First-principles data

1. CoPtGe₄ in R-3m, No. 166: PET-OMat-S (machine-learned potential) elastic constant C44 35.63 GPa, Poisson's ratio (Hill average) 0.378, longitudinal speed of sound in a polycrystal 4.238 km/s, transverse speed of sound in a polycrystal 1.880 km/s, elastic Debye temperature 246.6 K
2. YPtPdIn in F-43m, No. 216: GGA-PBEsol elastic constant C44 44.30 GPa, Poisson's ratio (Hill average) 0.388, longitudinal speed of sound in a polycrystal 3.921 km/s, transverse speed of sound in a polycrystal 1.679 km/s, elastic Debye temperature 212.5 K
3. Al2SnTe in I-42d: r²SCAN elastic constant C44 33.12 GPa, Poisson's ratio (Hill average) 0.262, longitudinal speed of sound in a polycrystal 4.466 km/s, transverse speed of sound in a polycrystal 2.535 km/s, elastic Debye temperature 269.1 K
4. GeSc₂Te₄ in I-4, No. 82: r²SCAN elastic constant C44 4.48 GPa, Poisson's ratio (Hill average) 0.395, longitudinal speed of sound in a polycrystal 2.421 km/s, transverse speed of sound in a polycrystal 1.009 km/s, elastic Debye temperature 101.6 K
5. Ga₇N₃Sb₄ in R3, No. 146: PET-OMAD-S (machine-learned potential) elastic constant C44 32.42 GPa, highest zone-centre vibration of the computed cell 502.5 cm⁻¹, Poisson's ratio (Hill average) 0.283, longitudinal speed of sound in a polycrystal 4.704 km/s, transverse speed of sound in a polycrystal 2.588 km/s, elastic Debye temperature 320.4 K
6. Pd4Cu in Fmmm: EAM (force field) elastic constant C44 73.22 GPa, Poisson's ratio (Hill average) 0.376, longitudinal speed of sound in a polycrystal 4.600 km/s, transverse speed of sound in a polycrystal 2.054 km/s, elastic Debye temperature 284.6 K
7. Sc4RhInGa2 in R-3m: MACE-MPA-0 (machine-learned potential) elastic constant C44 28.37 GPa, Poisson's ratio (Hill average) 0.310, longitudinal speed of sound in a polycrystal 4.532 km/s, transverse speed of sound in a polycrystal 2.378 km/s, elastic Debye temperature 294.4 K
8. La₃Bi₂Se in P-3m1, No. 164: PET-OMat-S (machine-learned potential) elastic constant C44 42.73 GPa, Poisson's ratio (Hill average) 0.283, longitudinal speed of sound in a polycrystal 3.454 km/s, transverse speed of sound in a polycrystal 1.900 km/s, elastic Debye temperature 194.7 K